DFT results

DFT-PBEsol predicts that AgNiAl2 in No. 51 has a volume per atom of 14.1 Å3/atom.
DFT-PBEsol predicts that a two-dimensional crystal of ScSbSe3 (ε_biax = -0.8% in plane) has a lowest zone-center optical phonon frequency (negative if imaginary) of 58.66 cm⁻¹.
DFT-HSE06 predicts that Mg3Zn3S4Se2 in No. 156 (-1% uniaxial deformation along [1-100]) has a theoretical direct band gap of 3.038 eV, a reciprocal of the direction-averaged inverse hole effective mass of 0.511 m_e, an E_strain of 0.519 meV atom⁻¹ and a σ (uniaxial, tension positive) of -0.676 GPa.
r2SCAN-L predicts that PtCu3 in Pm-3m (-1.5% uniaxial strain along [110]) (remark: doubtful) has a Fermi-surface average of v_F of 5.496 10⁵ m/s.
WC predicts that Mg4SeSTe2 in No. 39 has a m_e* of 0.18 m_e.
DFT-HSE06 gives CsNaBr2 in No. 129 an E_f of -1.83 eV per atom.
HISS gives Zr2FeGaC in No. 123 (remark: not the ground state) a theoretical energy gap of 0.00 eV.
SevenNet-0 (machine-learned potential) predicts that Sr3Zn2Sn2 in No. 71 has an arithmetic mean of the Voigt and Reuss shear moduli of 11.34 GPa, a Young's modulus E in the Hill approximation of 30.51 GPa, a Poisson's ratio (Hill) of 0.345, a v_L (polycrystal) of 3.177 km/s, an aggregate shear-wave velocity V_S of 1.545 km/s and an elastic-constant Debye temperature T_D of 163.6 K.
MACE-MPA-0 (machine-learned potential) gives ScOF in No. 166 an arithmetic mean of the Voigt and Reuss shear moduli of 71.89 GPa, a Young's modulus E in the Hill approximation of 184.8 GPa, an elastic constant C11 of 255.4 GPa, an elastic constant C12 of 87.84 GPa, an elastic constant C13 of 115.3 GPa and an elastic constant C33 of 164.4 GPa.
DFT-PBEsol predicts that Pt4NiCu5 in No. 123 (in the unit cell of Pt4AuCu5) has a net magnetic moment μ of 0.05 μB/atom.
DFT-HSE06 predicts that Ca2Ag5Al2 in No. 123 (remark: doubtful: it includes the strain energy of another functional's geometry) has an E_f of -0.19 eV per atom.
SCAN+rVV10 predicts that F in No. 64 has a theoretical energy gap of 4.16 eV.
DFT (LDA) gives UAuSb2 in No. 129 (remark: not the ground state) an E_f of -0.19 eV per atom.
DFT (LDA) predicts that BaSrZr2O6 in No. 51 (Pmma configuration, 67% heteroatomic pairs) (remark: doubtful: it includes the strain energy of another functional's geometry) has an energy relative to the Imm2 ordering of 3.549 meV atom⁻¹.
DFT-r2SCAN gives Ru5Ir2Ni in No. 166 a volumetric mass density of 14.23 g/cm3, an average nearest-neighbor distance of 2.469 Å, a lattice constant a of 4.251 Å, a unit-cell parameter c of 21.22 Å and a mean distance between the iridium site and the 3 closest atoms of 2.464 Å.
PBEsol+D3 gives CsRb2Au3Sb2 in No. 166 a volume per atom of 30.6 Å3/atom.